{"compound": "CuAu-I GaAlAs2", "system": "N_As defect, an ordered alloy", "method": "DD-RSH-CAM", "remark": "this charge state isn't settled", "nearest-neighbor N-Al distance (charge state 0) [Å]": 1.96, "off-center distance of the N dopant, charge state 0 [Å]": 0.05, "nearest-neighbor N-Al distance (charge state -1) [Å]": 1.94, "off-center distance of the N dopant, charge state -1 [Å]": 0.09}
{"compound": "solid Ti(C11H21Si2)(C5H4SiMe3)Cl2 (C11H21Si2 has SMILES C[Si](C)(C)c1cc[c-]([Si](C)(C)C)c1, C5H4SiMe3 has SMILES C[Si](C)(C)c1cc[cH-]c1)", "system": "molecular crystal, space group P21/c, 4 formula units per primitive cell", "method": "rev-vdW-DF2", "ρ_calc [g/cm³]": 1.294, "lattice repeat distance along the unique axis [Å]": 18.440}
{"compound": "interstitial H in amorphous In-Ga oxide (In:Ga = 1:1)", "system": "180-atom sample no. 5", "method": "HSE06 + transition-state theory with r2SCAN prefactors", "remark": "a learned potential made the glass; the activation energy is too high, to judge by measurements", "common logarithm of the defect's diffusion coefficient in cm² s⁻¹, charge state +1, 100 °C": -18.9, "common logarithm of the defect's diffusion coefficient in cm² s⁻¹, charge state +1, 200 °C": -15.1, "common logarithm of the defect's diffusion coefficient in cm² s⁻¹, charge state +1, 300 °C": -12.6, "common logarithm of the defect's diffusion coefficient in cm² s⁻¹, charge state +1, 400 °C": -10.8}
{"compound": "gaseous Cu(acac)(CNMe)", "system": "name: (acetylacetonato)(methyl isocyanide)copper", "method": "ωB97M-V//ωB97X-D3(BJ)", "remark": "not checked against measurements; the ion is at best metastable; a dipole-bound anion wouldn't show in this basis", "adiabatic electron affinity EA_ad [eV]": -0.02}
{"compound": "clean (110) surface of RuAl", "system": "surface Al atom (bonded to 6 Ru and 3 Al, and to O of the adsorbate; 0.1 Å above the adsorbate-free surface's top heavy atom) beside reacted Si(OEt)4 (split into C6H15O3Si (on Al and Ru) and C2H5O (on Al and Ru)), coverage 1.00 per nm²", "method": "r2SCAN ΔSCF on r2SCAN+rVV10 geometries", "remark": "its lab check passed, but had no case like this; its calibration, in a metal, may not carry over; other products may be lower", "BE(Al 2p3/2) relative to the Fermi edge with single-line experimental calibration [eV]": 72.17}
{"compound": "Mo", "space_group": "Im-3m, no. 229", "system": "free-standing (110) slab, 1.78 nm thick,, 8 atomic layers, with 7.1 H atoms/nm² adsorbed in an ordered layer on the top face", "method": "r²SCAN", "remark": "this method missed its lab check on elements' work functions", "average work function of the top and bottom surfaces [eV]": 4.57}
{"compound": "(0001) face of low quartz (α-SiO2), terminated by geminal silanols at 9.7 per nm²", "system": "surface O atom (bonded to H, and to O of the adsorbate; accepting an H bond from O, donating an H bond to O; 0.1 Å above the adsorbate-free surface's top heavy atom) beside reacted atomic O (turned into HO2 (with OH from the slab, on Si)), coverage 0.70 per nm²", "method": "r2SCAN ΔSCF on r2SCAN+rVV10 geometries", "remark": "its lab check passed, but had no case like this; other products may be lower; less sure, as electrons probably drifted into a level that the hole pulls down", "O 1s binding energy (referenced to the vacuum level of the adsorbate-free surface, calibrated to one measured line) [eV]": 539.51, "ΔEB(O 1s) relative to the substrate line [eV]": 1.50, "final-state term of ΔEB(O 1s) relative to the substrate peak [eV]": 0.04}
{"compound": "the gas-phase reaction ScH3 + H2O → ScH2(OH) + H2", "method": "r2SCAN-D4//PBE0-D3(BJ)", "remark": "not checked against measurements", "reaction enthalpy at 298 K [kJ/mol]": -198.4}